Calculated properties

At the transition-state theory with Eckart tunneling on PW6B95-D3(BJ)//ωB97X-D3(BJ) level, the gas-phase abstraction WH2Cp2 + O → WHCp2 + OH (remark: not checked against measurements; in ωB97M-V at 300 °C it's limited by collisions, so only an upper bound; the pair may lose H2 instead; overstated, as the saddle lies below the reactants; the pair may be trapped as a complex; strong spin-orbit coupling is left out) shows a log10 of the rate constant in cm³ molecule⁻¹ s⁻¹ (100 °C, high-pressure limit) of -9.2, a log10 of the rate constant in cm³ molecule⁻¹ s⁻¹ (200 °C, high-pressure limit) of -9.2, a log10 of the rate constant in cm³ molecule⁻¹ s⁻¹ (300 °C, high-pressure limit) of -9.2 and a log10 of the rate constant in cm³ molecule⁻¹ s⁻¹ (400 °C, high-pressure limit) of -9.1.
At the DD-PBE0 on HSE06 geometries level, La on Hf's site next to P on Si's site in HfSiO4 (I41/amd) (charge +1, spin 1/2, about C2v symmetry, nucleus: Si with 4 O at 1.61 to 1.62 Å, 4.18 Å from the atom with the most spin, mean of 2 alike) shows a net spin on the atom (in its Voronoi cell) of -0.004 electrons.
At the HISS + transition-state theory with a kT/h prefactor level, Al2SiO5/GaN(0001) interface with a nearby nitrogen vacancy (0.8 Å into the GaN from interface 2, the N face, (000-1), of GaN against Al2SiO5, total charge +2, reaction: H in the N vacancy → the vacancy + H on a nearby anion) (remark: one path at one site in one model; may include a change elsewhere in the stack; not checked against measurements) shows a log10 of the zero-point-corrected forward rate per second (at 125 °C) of -17.0, a log10 of the zero-point-corrected forward rate per second (at 400 °C) of -4.5, a log10 of the zero-point-corrected reverse rate per second (at 125 °C) of 8.1 and a log10 of the zero-point-corrected reverse rate per second (at 400 °C) of 10.3.
At the DD-PBE0 on HSE06 geometries level, W_Hf–Vac_O in HfZrO4 (Pc, no. 7) (polar orthorhombic phase, Hf and Zr in alternate (001) planes, charge -1, spin 1/2, on the O site with 1 Hf and 2 Zr at a mean 2.11 Å, about C1 symmetry, nucleus: Hf with 7 O at 2.04 to 2.25 Å, 3.43 Å from the atom with the most spin) (remark: this charge is never the stable one; the ground state is unsure) shows a net spin on the atom (in its Voronoi cell) of 0.003 electrons.
According to HSE06, Fe_Si in zinc-blende SiGe (an ordered alloy, charge -1, spin 5/2, about Td symmetry, nucleus: Fe with 4 Ge at 2.43 Å, part of the defect and with the most spin) (remark: transition-metal guests' couplings missed their lab check; the ground state is unsure; the orbital term is left out, and may be large) has a principal ⁵⁷Fe hyperfine value (smallest in size) of -6.27 MHz, a principal ⁵⁷Fe hyperfine value (middle in size) of -6.27 MHz, a principal ⁵⁷Fe hyperfine value (largest in size) of -6.27 MHz and a core-polarization part of the isotropic ⁵⁷Fe hyperfine coupling of -23.4 MHz.
At the PBEsol + Landauer transport level, P at the Σ27 (115)[1-10] symmetric tilt grain boundary of fcc Cu (substituting for Cu, 1.0 solute atoms per nm²) (remark: the same calculation in r2SCAN missed its lab check on pure metals' clean boundaries; may depend on the cell's size; may not be converged; the boundary changed form in its last relaxation) shows a specific resistance added to the clean boundary's of 0.085 fΩ m², a specific resistance of 0.206 fΩ m², a mean electron reflection probability of 18.9 % and a Landauer conductance per area of 0.9181 ×10¹⁵ S/m².
At the r2SCAN level, a Zn atom (bonded to 4 O; 3.94 Å from the defect) at an O vacancy with one H 2.3 Å away (charge -1; as H on metal; the missing O was bonded to 1 In and 3 Zn; the metals nearest to the vacant site are In at 1.9 Å, Zn at 2.0 Å, Zn at 2.2 Å, Zn at 2.2 Å and In at 3.0 Å) in amorphous indium-zinc oxide (1:1 In:Zn) (remark: such values missed their lab check; a learned potential made the glass; it may ionize in a larger cell; metals trap two of the electrons, and in HSE06 such forms are almost never as stable as charge +1) shows a quadrupole coupling C_Q of ⁶⁷Zn of 11.6 MHz and a field-gradient asymmetry η of 0.19.
According to HSE06, Cr_Si in Si2N2O (Cmc2_1, no. 36) (charge -1, spin 3/2, about C1 symmetry, nucleus: O with 1 Si at 1.59 Å and 1 Cr at 1.84 Å, 1.84 Å from the atom with the most spin) has an isotropic ¹⁷O hyperfine coupling a of -0.54 MHz, an axial ¹⁷O hyperfine coupling b (A∥ = a + 2b) of -2.78 MHz, a quadrupole coupling eQVzz/h of ¹⁷O of -2.96 MHz, a field-gradient asymmetry η of 0.18, a net spin on the atom (in its Voronoi cell) of 0.061 electrons and a net p spin on the atom (in its PAW sphere) of 0.025 electrons.
According to PBEsol on HSE06+D3(BJ) geometries, an O vacancy (charge +2; 6.2 Å into the amorphous HfO2 from the interface; nearest its centre are O at 2.3 Å, O at 2.3 Å and O at 2.4 Å) in a stack of a-HfO2 on monolayer WS2 (remark: atoms' shifts narrowly missed their lab check; one small model of the interface; includes a wider rearrangement of the stack) has an initial-state O 1s binding-energy shift caused by the defect (one atom 2.3 Å from the defect's centre, the lower in value of 2 sorts there) of -0.24 eV, an initial-state O 1s binding-energy shift caused by the defect (one atom 2.3 Å from the defect's centre, the higher in value of 2 sorts there) of 0.53 eV, an initial-state O 1s binding-energy shift caused by the defect (one atom 2.4 Å from the defect's centre) of 0.54 eV, an initial-state Hf 4f binding-energy shift caused by the defect (one atom 2.4 Å from the defect's centre) of 0.73 eV, an initial-state O 1s binding-energy shift caused by the defect (one atom 2.5 Å from the defect's centre) of 0.41 eV and an initial-state O 1s binding-energy shift caused by the defect (one atom 2.7 Å from the defect's centre, the lower in value of 2 sorts there) of 0.30 eV.
According to LAK ΔSCF on r2SCAN geometries, an added N atom (bonded to 1 Ta at 1.85 Å and 2 Hf at 2.14 to 2.19 Å; 2.1 Å into the amorphous HfO2 from the electrode's outer plane) at N on O's site (2.1 Å into the amorphous HfO2 from the electrode's outer plane) in a stack of amorphous HfO2 between TaN(001) electrodes with 4.8 more O per nm² (remark: atoms' shifts narrowly missed their lab check; one small model of the interface; the stack has a lower, rebuilt form; includes a wider rearrangement of the stack) has a core-level N 1s binding energy (from the Fermi level, calibrated to one measured line) of 396.21 eV and a core-level N 1s binding-energy shift (relative to the mean line inside the electrode without the defect) of -1.76 eV.
At the HSE06 ΔSCF on r2SCAN+rVV10 geometries level, a C atom (in C4H10AlO4; bonded to 3 H and C; one of 2 alike) of the adsorbed product of the step O-AlMe(OiPr)* + O3 → O-Al(OiPr)(OOOMe)* (earlier: AlMe2(OiPr) monomer binds at O-H and loses Me as CH4) on α-Al2O3 (0001) (hydroxylated, bridging OH: 15.3 nm⁻²) (coverage 0.73 per nm²) (remark: its lab check passed, but had no case like this; the product may have lower forms) shows a core-level C 1s binding energy (from the vacuum level of the adsorbate-free surface, calibrated to one measured line) of 288.99 eV.
According to HSE06, a silicon vacancy near the interface of SiO2 with the two polar faces of 4H-SiC in model 4 (1.3 Å into the 4H-SiC from interface 2, the C face, (000-1), of 4H-SiC against SiO2, at a site bonded to 4 C) (remark: one site in one model; a metastable level; the defect moves or rebonds away from this site; includes a wider rearrangement of the stack; its rebonding leaves an atom further out short of a bond; not converged with the cell's size; this method missed its lab check; includes rebonding) has a vertical level above valence band of 4H-SiC (charge +1 to 0) of 3.11 eV, a relaxation energy after the vertical transition (charge +1 to 0) of 0.53 eV, a vertical level above valence band of 4H-SiC (charge 0 to +1) of 1.65 eV, a relaxation energy after the vertical transition (charge 0 to +1) of 0.94 eV and a mass-weighted displacement ΔQ between the charge states (+1/0) of 3.8 amu^½ Å.
At the HSE06 level, In on Al's site in ScAl7N8 (Cm) (an ordered alloy, on the 2a site with 4 N neighbours at a mean 1.91 Å) (remark: a charge may not be stable; the host's gap may be too narrow) shows a transition level below conduction band (0/-1) of 0.18 eV and a transition level below conduction band (-1/-2) of 0.15 eV.
At the G₀W₀@r2SCAN + r2SCAN relaxation energies level, Ir on C's site in Si2CN4 (Aea2) (remark: spin-orbit coupling matters here, and is left out; less sure for a partly filled d or f shell; the host's gap may be too narrow; not converged with the cell's size; not checked against measurements) shows a transition level above valence band (+1/0) of 2.11 eV, a transition level above valence band (0/-1) of 3.02 eV and a transition level above valence band (-1/-2) of 4.69 eV.
According to PBEsol ΔSCF on r2SCAN+rVV10 geometries, a Ta atom (in C16H40N4Ta; bonded to 4 N, and to O of the surface) of reacted Ta(NtBu)(NEt2)3 (turned into C16H40N4Ta (with H from the slab, on O)) on hydroxylated monoclinic HfO2(-111) surface (2.3 terminal OH/nm², 2.3 bridging OH/nm²) (coverage 0.57 per nm²) (remark: its lab check passed, but had no case like this; its calibration, in a metal, may not carry over; other products may be lower; less sure for a transition metal in a compound) has a core-level Ta 4f7/2 binding energy (from the vacuum level of the adsorbate-free surface, calibrated to one measured line) of 28.82 eV.
At the r2SCAN+rVV10//rev-vdW-DF2 level, the reaction Ni(tmeda)Cl2* → Ni(tmeda)Cl* + Cl* on Ni/Si-terminated NiSi(111) precovered with 2.6 Si per nm² (1.54 nm² cell, tmeda: tetramethylethylenediamine) (remark: the same calculation in rev-vdW-DF2 missed its lab check on clean surfaces' barriers; the surface itself rearranges; may be bound too weakly, as this method favours another spin; further bonds break past the saddle; it binds differently on the clean surface) shows an energy of the transition state less that on the clean surface, both relative to the gas of 0.67 eV.
According to G0W0@ωB97X-D3(BJ)//ωB97X-D3(BJ), gaseous Cu(acac)(CO) (name: (acetylacetonato)(carbonyl)copper) (remark: not checked against measurements) has a binding energy of occupied level 25 (counted from the highest, with levels of like energy grouped) of 24.4 eV, a binding energy of occupied level 26 (counted from the highest, with levels of like energy grouped) of 31.1 eV and a binding energy of occupied level 27 (counted from the highest, with levels of like energy grouped) of 36.0 eV.
According to a mean-field microkinetic model on RPBE//rev-vdW-DF2 (worse than guessing on published processes), Rh thermal ALD on Rh(100) with a RhCp(C2H4)2–O2–H2 pulse sequence (doses: 10 Pa for 2 s then 100 Pa for 10 s then 100 Pa for 10 s, with 5 s purges) (remark: this model missed its lab check; the precursor already loosens a ligand as it lands; the model has no sink for the precursor's carbon, so any that stays limits growth; saturation is unsure, as dense layers rebuild the surface; no growth of Rh; that may be false, as this functional puts deposition too far uphill) has a net Rh growth per cycle (100 °C) of 0.00 atoms/nm².
According to r2SCAN ΔSCF on r2SCAN+rVV10 geometries, a C atom (in C3H9Si; bonded to 3 H and Si; one of 3 alike) of reacted SiMe3Cl (split into C3H9Si (on F) and Cl (on Ga)) on fluorinated β-Ga2O3(010), 2.9/nm² terminal F and 8.7/nm² bridging F (coverage 0.73 per nm²) (remark: its lab check passed, but had no case like this; the surface is metastable, as it has a lower form; other products may be lower) has a core-level C 1s binding energy (from the vacuum level of the adsorbate-free surface, calibrated to one measured line) of 290.03 eV.
According to vdW-DF2, ZrCl4 adsorbed on TiN(111) terminated by a complete F layer on the sites of the next N layer (coverage 1.08 per nm², reacted: split into ZrCl3 (on F) and Cl (on Ti), 1 Zr-Cl bond opened) (remark: not checked against measurements; an idealized termination; other products may be lower) has a reactive adsorption energy from the gas (negative if exothermic) of -0.21 eV.
At the r2SCAN level, an O atom (bonded to 1 In and 2 Zn; 3.84 Å from the defect) at interstitial H (charge -1; as H on metal; nearest metals Zn at 1.6 Å, In at 1.8 Å, Zn at 2.4 Å, Zn at 2.9 Å and Zn at 3.1 Å) in amorphous indium-zinc oxide (1:2 In:Zn) (remark: not checked against measurements; a learned potential made the glass; usually not the lowest form at this charge; without the cell's charged background, about 0.2 eV higher per unit of positive charge; with the core hole its sign may differ) shows an initial-state O 1s binding-energy shift (relative to its element's mean in the defect-free film) of -0.60 eV and an initial-state O 1s binding-energy shift (relative to the same atom without the defect) of -0.02 eV.
At the ωB97M-V/SMD//B3LYP-D4 level, the second transition state in the aqueous cleavage of the Si-Si bond of SiF3-SiH2CH3 (a cluster model of carbon-doped silicon) by OH⁻ (3 further explicit waters, etchant at 1 mol/L, associative path; at this point: Si-Si breaks) shows a Si-Si Wiberg bond order (bond to the leaving group) of 0.13, an intrinsic atomic orbital charge on the central Si of 2.06 e and an intrinsic atomic orbital charge on the leaving Si of -0.02 e.
According to rev-vdW-DF2, the band of the symmetric W-O stretch of O bonded to Mo and two W (mixed with the Mo-O stretch of O bonded to Mo and two W; one mode per cell) at the reacting site before the step MoO2Cl* → MoO2* + Cl* (earlier: MoO2Cl2 dissociates at its bond to Cl) on bare W(110) (1.1 nm² cell) (remark: other bonds also changed, which the equation doesn't show) has a mean length of the stretching bonds of 2.085 Å.
At the rev-vdW-DF2//r2SCAN+rVV10 level, the removal of one surface atom as NH3(g) on GaN(10-10), with one F on each top Ga and one H on each top N, after adsorbing 1.0 HF per nm² (0.99 nm² cell) (remark: not checked against measurements; an upper bound) shows a removal energy (at the easiest site found, with any ligands taken from the surface) of 2.59 eV.